First-principles data

Si vacancy near the interface of SiO2 on the (0001) and (000-1) faces of 4H-SiC, 3.2 Å deep in 4H-SiC, interface 1, Si-face (0001) 4H-SiC/SiO2 / HSE06 (remark: one site in one model; shallow levels aren't counted; the defect moves or rebonds away from this site) / most stable defect charge state at the valence-band edge of 4H-SiC: 2 e / equilibrium charge state at EF = EC in 4H-SiC: -3 e